{"formula": "amorphous InGaZnO4 (cooled at 270 K/ps)", "case": "O atom (neighbours Ga at 1.83 Å (which has 4 O), Ga at 1.87 Å (4 O), In at 2.16 Å (5 O); 2.41 Å from the defect) at an O vacancy (charge +2; the missing O was bonded to 3 In and 1 Ga; nearest metals In at 2.2 Å, In at 2.3 Å, Ga at 2.3 Å, In at 2.7 Å and In at 3.4 Å)", "xc": "HSE06 on r2SCAN geometries", "remark": "such values missed their lab check; a learned potential made the glass; the structure isn't a minimum in HSE06", "¹⁷O quadrupolar coupling constant C_Q [MHz]": 5.98, "electric field gradient asymmetry parameter": 0.13}
{"formula": "amorphous SiO2 surface with a coverage of 4.1 OH/nm²", "case": "etch step (*O)SiF3 + H2S(g) → *OH + SiF3(SH)(g) (H2S breaking the last Si-O back bond; once the site has reacted with 2 HF), Si site with initial Si-F bond lengths of 1.56, 1.57 and 1.57 Å and Si-O of 1.60 Å, cleavage of the 1.60 Å bond, 1.45 nm² surface cell", "xc": "transition-state theory on RPBE//r2SCAN+rVV10", "remark": "r2SCAN+rVV10 missed its lab check on barriers; one patch of a glass that a learned potential made; one site of one small amorphous model; the surface is metastable, as it has a lower form", "base-10 logarithm of the reaction rate in s⁻¹ per unoccupied site, starting from the gaseous reactant at 1 Torr and 25 °C": -23.5, "base-10 logarithm of the reaction rate in s⁻¹ per unoccupied site, starting from the gaseous reactant at 1 Torr and 250 °C": -12.6, "base-10 logarithm of the reaction rate in s⁻¹ per unoccupied site, starting from the gaseous reactant at 1 Torr and 600 °C": -6.7}